Simulation summary

With PET-OMat-S (machine-learned potential), we obtain for TaMoS2Se2 (P3m1) (remark: doubtful: it includes the strain energy of another functional's geometry) a ΔHf of -0.82 eV atom⁻¹. Calculations on Co3IrSi4 (R3) with r²SCAN yield a ΔHf of -0.51 eV atom⁻¹.